Computed values

We ran r2SCAN+rVV10 on Ni8La2SiGe (space group Immm) and found that its formation energy from the elements is -0.47 eV atom⁻¹. We ran LDA on AlBi2O4F (space group C2/m) (remark: doubtful: it includes the strain energy of another functional's geometry) and found that its formation energy from the elements is -2.18 eV atom⁻¹.